Calculations on the band of the Hf-Cl stretch of Cl bonded to Hf (mixed with the torsion of OH bonded to Si; one mode per cell) at the reacting site before the step O-H* + O-HfCl3* → (O)2HfCl2* + HCl (earlier: HfCl4 binds at O-H and loses Cl as HCl) on OH-terminated amorphous SiO2 (4.1 OH nm⁻²) (1.5 nm² per periodic cell) with DFT-PBEsol (remark: not checked against measurements; one small patch, and a learned potential made the glass; less sure, as it couples to atoms that were held) yield an infrared band strength per cell for out-of-plane polarisation of 18 km/mol.
Calculations on the band of the bend of SiH bonded to C and two Si (the 3rd highest in wavenumber of 3 such; one mode per cell) at the reacting site after the step Si2H6(g) → Si2H5* + H* (at the two atoms of one dimer (bare Si and bare C)) on Si(001)-2×1 surface without adsorbates (2.4 nm² per periodic cell) with DFT-PBEsol (remark: not checked against measurements; the product may have lower forms) yield an infrared band strength per cell for out-of-plane polarisation of 0.0 km/mol.